crystal  space group  case  functional  cell volume per atom [A^3/atom]
Ca6 S5 Se1  #12  uniaxially strained by -1% along [100]  vdW-DF3-opt2  23.0